First-principles data

Within the study of a defect in HSE06 (with r²SCAN's lattice and size correction), a Hf-on-Zr substitution in ZrO2 (space group Pca21, orthorhombic) is found to have a HSE06 donor charge transition level below the conduction band minimum of 4.77 eV and a HSE06-calculated depth ΔE of the deepest defect level from the closer of Ec and Ev of 0.73 eV.
A Br-on-Te substitution in Bi3AsTe3 (space group P21/m, monoclinic) was studied in a hydrogen-like model (on r²SCAN+rVV10's band mass) (remark: a hydrogen-like estimate), where its HSE06 donor charge transition level below the conduction band minimum equals 0.00 eV and its HSE06-calculated depth ΔE of the deepest defect level from the closer of Ec and Ev equals 0.00 eV.
A F-on-O substitution in Ba2Y2O5 (space group C2/m, monoclinic) was studied in a hydrogen-like model (on r²SCAN's band mass) (remark: a hydrogen-like estimate), where its HSE06 donor charge transition level below the conduction band minimum equals 0.04 eV and its HSE06-calculated depth ΔE of the deepest defect level from the closer of Ec and Ev equals 0.04 eV.
Within the study of a defect in HSE06 (with r²SCAN+rVV10's lattice and size correction), a S interstitial defect in Tl2HfO3 (space group P21/m, monoclinic) is found to have a HSE06 donor charge transition level below the conduction band minimum of 0.59 eV and a HSE06-calculated depth ΔE of the deepest defect level from the closer of Ec and Ev of 0.92 eV.
Within the study of a defect in HSE06 (with r²SCAN's lattice and size correction), a vanadium-on-Lu substitution in Lu3TaO7 (space group C2221, orthorhombic) is found to have a HSE06 donor charge transition level below the conduction band minimum of 2.69 eV, a HSE06 acceptor ionisation energy of the defect, measured from the top of the valence band of 3.75 eV and a HSE06-calculated depth ΔE of the deepest defect level from the closer of Ec and Ev of 2.44 eV.
Within the study of a defect in HSE06 (with r²SCAN+rVV10's lattice and size correction), a Br-on-O substitution in CdC2O2N2H6I2 (space group P-1, triclinic) is found to have a HSE06 donor charge transition level below the conduction band minimum of 2.30 eV, a HSE06 acceptor ionisation energy of the defect, measured from the top of the valence band of 1.75 eV and a HSE06-calculated depth ΔE of the deepest defect level from the closer of Ec and Ev of 1.75 eV.
Within a hydrogen-like model (on r²SCAN+rVV10's band mass), a Sc-on-Sr substitution in SrBi2O4 (space group C2/m, monoclinic) (remark: a hydrogen-like estimate) is found to have a HSE06 donor charge transition level below the conduction band minimum of 0.03 eV and a HSE06-calculated depth ΔE of the deepest defect level from the closer of Ec and Ev of 0.03 eV.
Within the study of a defect in HSE06 (with r²SCAN+rVV10's lattice and size correction), a C-on-N substitution in distorted antiperovskite Ca3AsN is found to have a HSE06 donor charge transition level below the conduction band minimum of 1.44 eV, a HSE06 acceptor ionisation energy of the defect, measured from the top of the valence band of 0.90 eV and a HSE06-calculated depth ΔE of the deepest defect level from the closer of Ec and Ev of 0.78 eV.
A Li interstitial defect in Sn2WO5 (space group P21/c, monoclinic) was studied in the study of a defect in HSE06 (with r²SCAN+rVV10's lattice and size correction), where its HSE06 donor charge transition level below the conduction band minimum equals 0.46 eV and its HSE06-calculated depth ΔE of the deepest defect level from the closer of Ec and Ev equals 0.46 eV.
Within the study of a defect in HSE06 (with r²SCAN+rVV10's lattice and size correction), a vanadium-on-Bi substitution in BiInS3 (space group P21/m, monoclinic) is found to have a HSE06 donor charge transition level below the conduction band minimum of 1.62 eV, a HSE06 acceptor ionisation energy of the defect, measured from the top of the valence band of 1.18 eV and a HSE06-calculated depth ΔE of the deepest defect level from the closer of Ec and Ev of 0.82 eV.
Within the study of a defect in HSE06 (with r²SCAN+rVV10's lattice and size correction), Si on C's site in C6O3N6 (space group P63/m) is found to have a HSE06 donor charge transition level below the conduction band minimum of 3.54 eV and a HSE06-calculated depth ΔE of the deepest defect level from the closer of Ec and Ev of 0.09 eV.
Within the study of a defect in HSE06 (with r²SCAN's lattice and size correction), a Na interstitial defect in scheelite-type YVO4 is found to have a HSE06 donor charge transition level below the conduction band minimum of 1.51 eV and a HSE06-calculated depth ΔE of the deepest defect level from the closer of Ec and Ev of 1.51 eV.
A H interstitial defect in AgHg2AlSe4 (space group I-42m, tetragonal) was studied in a hydrogen-like model (on r²SCAN+rVV10's band mass) (remark: a hydrogen-like estimate), where its HSE06 donor charge transition level below the conduction band minimum equals 0.00 eV and its HSE06-calculated depth ΔE of the deepest defect level from the closer of Ec and Ev equals 0.00 eV.
Within the study of a defect in HSE06 (with r²SCAN's lattice and size correction), a Fe-on-Si substitution in SiB3 (space group Imma, orthorhombic) is found to have a HSE06 donor charge transition level below the conduction band minimum of 1.80 eV and a HSE06-calculated depth ΔE of the deepest defect level from the closer of Ec and Ev of 0.97 eV.
A Lu-on-Ba substitution in Ba4Bi2O (space group I4mm, tetragonal) was studied in a hydrogen-like model (on r²SCAN+rVV10's band mass) (remark: a hydrogen-like estimate), where its HSE06 donor charge transition level below the conduction band minimum equals 0.01 eV and its HSE06-calculated depth ΔE of the deepest defect level from the closer of Ec and Ev equals 0.01 eV.
Within the study of a defect in HSE06 (with r²SCAN's lattice and size correction), a F-on-O substitution in Sc6WO12 (space group R-3, rhombohedral) is found to have a HSE06 donor charge transition level below the conduction band minimum of 0.93 eV and a HSE06-calculated depth ΔE of the deepest defect level from the closer of Ec and Ev of 0.93 eV.
A Ga interstitial defect in HgCdSe2 (space group P-4m2, tetragonal) was studied in a hydrogen-like model (on r²SCAN+rVV10's band mass) (remark: a hydrogen-like estimate), where its HSE06 donor charge transition level below the conduction band minimum equals 0.00 eV and its HSE06-calculated depth ΔE of the deepest defect level from the closer of Ec and Ev equals 0.03 eV.
Within the study of a defect in HSE06 (with r²SCAN's lattice and size correction), interstitial Ti in Tm2TiO5 (space group Pnma, orthorhombic) (remark: 4f levels left out) is found to have a HSE06 donor charge transition level below the conduction band minimum of 0.49 eV and a HSE06-calculated depth ΔE of the deepest defect level from the closer of Ec and Ev of 2.39 eV.
Within the study of a defect in HSE06 (in r²SCAN's lattice), a Co-on-Ca substitution in β-CaSiO3 (space group P-1, triclinic) is found to have a HSE06 donor charge transition level below the conduction band minimum of 5.46 eV, a HSE06 acceptor ionisation energy of the defect, measured from the top of the valence band of 5.43 eV and a HSE06-calculated depth ΔE of the deepest defect level from the closer of Ec and Ev of 1.25 eV.
An Ir-on-In substitution in In2SnO5 (space group Pnma, orthorhombic) was studied in the study of a defect in HSE06 (with r²SCAN's lattice and size correction), where its HSE06 donor charge transition level below the conduction band minimum equals 0.25 eV and its HSE06-calculated depth ΔE of the deepest defect level from the closer of Ec and Ev equals 1.03 eV.
Within a hydrogen-like model (on r²SCAN's band mass), a F-on-O substitution in cassiterite (SnO2) (remark: a hydrogen-like estimate) is found to have a HSE06 donor charge transition level below the conduction band minimum of 0.03 eV and a HSE06-calculated depth ΔE of the deepest defect level from the closer of Ec and Ev of 0.03 eV.
An Ag interstitial defect in Zn2SnSiP4 (space group I-4, tetragonal) was studied in the study of a defect in HSE06 (with r²SCAN's lattice and size correction), where its HSE06 donor charge transition level below the conduction band minimum equals 0.10 eV, its HSE06 acceptor ionisation energy of the defect, measured from the top of the valence band equals 1.88 eV and its HSE06-calculated depth ΔE of the deepest defect level from the closer of Ec and Ev equals 0.10 eV.
Within the study of a defect in HSE06 (with r²SCAN's lattice and size correction), a Cl-on-O substitution in α-ZnMoO4 is found to have a HSE06 donor charge transition level below the conduction band minimum of 1.73 eV, a HSE06 acceptor ionisation energy of the defect, measured from the top of the valence band of 4.74 eV and a HSE06-calculated depth ΔE of the deepest defect level from the closer of Ec and Ev of 1.73 eV.
A vanadium-on-Sb substitution in BiSbSe3 (space group Pnma, orthorhombic) was studied in the study of a defect in HSE06 (with r²SCAN+rVV10's lattice and size correction), where its HSE06 donor charge transition level below the conduction band minimum equals 1.10 eV, its HSE06 acceptor ionisation energy of the defect, measured from the top of the valence band equals 0.79 eV and its HSE06-calculated depth ΔE of the deepest defect level from the closer of Ec and Ev equals 0.65 eV.
Se on Sn's site in Zn2SnGeN4 (space group Pmn21) was studied in the study of a defect in HSE06 (with r²SCAN's lattice and size correction), where its HSE06 donor charge transition level below the conduction band minimum equals 0.58 eV and its HSE06-calculated depth ΔE of the deepest defect level from the closer of Ec and Ev equals 0.78 eV.
A Tc-on-Dy substitution in Dy2O3 (space group Ia-3, cubic) was studied in the study of a defect in HSE06 (with r²SCAN's lattice and size correction) (remark: 4f levels left out), where its HSE06 donor charge transition level below the conduction band minimum equals 1.64 eV, its HSE06 acceptor ionisation energy of the defect, measured from the top of the valence band equals 4.82 eV and its HSE06-calculated depth ΔE of the deepest defect level from the closer of Ec and Ev equals 1.64 eV.
Within the study of a defect in HSE06 (with r²SCAN's lattice and size correction), a Cr-on-Mg substitution in Ca3MgO4 (space group Cmmm, orthorhombic) is found to have a HSE06 donor charge transition level below the conduction band minimum of 2.18 eV, a HSE06 acceptor ionisation energy of the defect, measured from the top of the valence band of 4.95 eV and a HSE06-calculated depth ΔE of the deepest defect level from the closer of Ec and Ev of 2.18 eV.
A F-on-O substitution in La4Ga2O9 cuspidine was studied in the study of a defect in HSE06 (with r²SCAN's lattice and size correction), where its HSE06 donor charge transition level below the conduction band minimum equals 1.41 eV, its HSE06 acceptor ionisation energy of the defect, measured from the top of the valence band equals 3.97 eV and its HSE06-calculated depth ΔE of the deepest defect level from the closer of Ec and Ev equals 1.41 eV.
B on Zn's site in Zn4TeSe3 (space group R3m) was studied in a hydrogen-like model (on r²SCAN+rVV10's band mass) (remark: a hydrogen-like estimate), where its HSE06 donor charge transition level below the conduction band minimum equals 0.02 eV and its HSE06-calculated depth ΔE of the deepest defect level from the closer of Ec and Ev equals 0.02 eV.
Within the study of a defect in HSE06 (with r²SCAN+rVV10's lattice and size correction), a Ru-on-Bi substitution in Bi4As2Se3 (space group P-3m1, trigonal) is found to have a HSE06 donor charge transition level below the conduction band minimum of 0.33 eV, a HSE06 acceptor ionisation energy of the defect, measured from the top of the valence band of 0.59 eV and a HSE06-calculated depth ΔE of the deepest defect level from the closer of Ec and Ev of 0.31 eV.
A H interstitial defect in PdSe2 (space group C2/c, monoclinic) was studied in a hydrogen-like model (on r²SCAN's band mass) (remark: a hydrogen-like estimate), where its HSE06 donor charge transition level below the conduction band minimum equals 0.01 eV and its HSE06-calculated depth ΔE of the deepest defect level from the closer of Ec and Ev equals 0.01 eV.
Within a hydrogen-like model (on r²SCAN+rVV10's band mass), a Zn interstitial defect in Ga2BiP (space group I-42d, tetragonal) (remark: a hydrogen-like estimate) is found to have a HSE06 donor charge transition level below the conduction band minimum of 0.00 eV and a HSE06-calculated depth ΔE of the deepest defect level from the closer of Ec and Ev of 0.01 eV.